{"compound": "Tl3Tm2ScS6", "space_group": "C2/m", "method": "r²SCAN", "out-of-plane hole effective mass (⊥ ab) [m₀]": 0.19, "hole effective mass along the b axis [m₀]": 0.73, "hole effective mass along a [m₀]": 0.73}
{"compound": "Gd5Tc2O12", "space_group": "C2/m", "method": "r²SCAN", "m_h* (5° from a) [m₀]": 3.1, "hole effective mass along the b axis [m₀]": 8.5, "hole effective mass at 5° from the c* axis [m₀]": 21}
{"compound": "VFe4AlSi2", "space_group": "R-3m", "method": "r²SCAN", "hole effective mass m_h* in the (001) plane [m₀]": 0.69, "m*_h,∥c [m₀]": 0.72}
{"compound": "Tb3FeAlS7", "space_group": "P63", "method": "r²SCAN", "hole effective mass m_h* in the (001) plane [m₀]": 12, "m*_h,∥c [m₀]": 1.8}
{"compound": "Sr3Pt2O6", "space_group": "C2/c", "method": "r²SCAN", "m_h* along [10−1] [m₀]": 1.7, "hole effective mass along the b axis [m₀]": 5.1, "hole mass m_h at 19 degrees from [101] [m₀]": 10}
{"compound": "C8H8CuN4NaO2Se4", "space_group": "P21/c", "method": "r2SCAN+rVV10", "hole effective mass along the b axis [m₀]": 1.5, "m_h* (5° from a) [m₀]": 1.6, "hole effective mass at 5° from the c* axis [m₀]": 2.2}
{"compound": "K2ZrWN4", "space_group": "I-4", "method": "r²SCAN", "hole effective mass m_h* in the (001) plane [m₀]": 1.2, "m*_h,∥c [m₀]": 2.4}
{"compound": "BiCuGe2S6", "space_group": "C2/c", "method": "r²SCAN", "hole eff. mass (9° from bc-plane normal) [m₀]": 0.78, "hole effective mass along the b axis [m₀]": 1.2, "hole mass 9° off the c-axis [m₀]": 1.9}
{"compound": "silicon(II) chloride", "space_group": "C2/c", "method": "r2SCAN+rVV10", "hole mass m_h at 3 degrees from [101] [m₀]": 3.1, "hole mass m_h at 19 degrees from [10−1] [m₀]": 37}
{"compound": "Rb2GaB5O10·4H2O", "space_group": "C2221", "method": "r²SCAN", "m*_h,∥c [m₀]": 6.5, "hole effective mass along a [m₀]": 12, "hole effective mass along the b axis [m₀]": 29}
{"compound": "Ag4TiSe4", "space_group": "I-42m", "method": "r2SCAN+rVV10", "hole effective mass m_h* in the (001) plane [m₀]": 0.95}
{"compound": "C10H11BrN3O3Re", "space_group": "P-1", "method": "r2SCAN+rVV10", "hole mass m_h at 16 degrees from [111] [m₀]": 10, "hole mass m_h at 20 degrees from [1−1−1] [m₀]": 14, "hole mass m_h at 23 degrees from [01−1] [m₀]": 30}